Computed values

| crystal | space group | system | method | remark | result |
|---|---|---|---|---|---|
| SnAg₂SrS₄ | I222 | - | BLYP | - | atomic volume 27.7 Å^3/atom |
| Ga₂In₄Te₃Se₃ | P3m1 | +2.4% (0001) biaxial strain | N12-SX | - | calculated band gap 0.56 eV |
| LaGeNbO6 | P-31c | - | HSE06 hybrid DFT | - | ρ 5.617 g/cm^3; average nearest-neighbor distance 1.968 Å; lattice constant a 5.138 Å; length of lattice vector c 10.35 Å; average distance from the Ge site to its 6 nearest neighbors 1.896 Å |
| UIrAl | P-62m | - | N12 | - | calculated band gap 0.00 eV |
| AuAg₇Ca₂P₄ | Pm | -1.2% (001) biaxial strain | HSE06 hybrid DFT | - | calculated band gap 0.00 eV |
| ordered Hf₀.₇₅Zr₀.₂₅Sb₀.₅As₀.₅ | P3̄m1 | +1.5% (101̄0) biaxial strain | r2SCAN meta-GGA | - | strain energy E_s 5.571 meV atom⁻¹; half-trace of the in-plane stress tensor (compression negative) 2.787 GPa |
| SnTl₂Cl₆ | Fm3̄m | -1.5% (001) biaxial strain | HSE06@PBE | - | calculated direct gap E_g,dir 3.535 eV |
| LaTeSe₂O | P4/nmm | - | MACE-MPA-0 (machine-learned potential) | - | atomic volume 24.1 Å^3/atom |
| Ru₃UB₂ | P6/mmm | - | r2SCAN meta-GGA | - | D(E) averaged from about 0.2 eV below to about 0.2 eV above E_F 0.555 states/eV per atom; spin polarization near E_F 43.28 %; largest local spin magnetic moment μ_spin 1.750 Bohr magnetons |
| BiInNa₂I₆ | R3 | +1% (0001) biaxial strain | GLLB-SC | - | conduction-band effective mass 0.96 m0 |
| Al₅Co₂Mn | I4/mmm | - | r2SCAN meta-GGA | - | net magnetization 0.20 μB per atom |
| Fe3Te4 | C2/m | - | PET-OMat-S (machine-learned potential) | not the ground state | atomic volume 19.9 Å^3/atom |
| Au3SiTe4 | I-42m | - | PET-OMat-S (machine-learned potential) | - | atomic volume 30.4 Å^3/atom |
| Mg₃Ru₂Ti₃ | P6̄2m | using the Ti₃Ru₂In₃ cell parameters | optPBE-vdW | - | calculated band gap 0.00 eV |
| BiScS₃ | R3c | - | PET-OMAD-S (machine-learned potential) | - | atomic volume 23.4 Å^3/atom |
| Al₄CuAg₂ | R3m | -3% equibiaxial strain in (0001), other strain components zero | GGA-PBEsol | - | strain energy E_s 21.60 meV atom⁻¹; half-trace of the in-plane stress tensor (compression negative) -8.038 GPa |
| Ba2IrAu | R3m | +2.4% biaxial strain in the (0001) plane, other dimensions held | r2SCAN meta-GGA | doubtful | strain energy E_s 11.59 meV atom⁻¹ |
| Al₆CuAgPt₂ | P3m1 | - | r2SCAN meta-GGA | - | calculated band gap 0.00 eV |
| CuFe₂Sr₃O₈ | Pmmm | - | r2SCAN meta-GGA | - | D(E) averaged from about 0.4 eV below to about 0.4 eV above E_F 0.167 states/eV per atom; spin polarization near E_F 3.25 %; largest local spin magnetic moment μ_spin 3.435 Bohr magnetons |
| ordered CdPbS₀.₅Se₁.₅ | P3m1 | - | WC | - | calculated band gap 0.93 eV |
| Hg₂ZnSSe₂ | P3m1 | under 3 GPa pressure | HSE12s | - | calculated band gap 0.00 eV |
| fcc Ar | Fm-3m | - | rMGGAC | doubtful | hole effective mass (harmonic mean over directions) 3.821 m0 |
| C₃₄H₂₄S₂ | C2/c | - | r2SCAN+D3(BJ) | - | shear modulus (VRH average) 4.77 GPa; isotropic Young's modulus in the Voigt–Reuss–Hill (VRH) scheme 12.79 GPa; Hill-averaged Poisson ratio 0.340 |
| alpha-PbO2-type SnO₂ | Pbcn | - | r2SCAN meta-GGA | - | median optical transition energy 9.631 eV |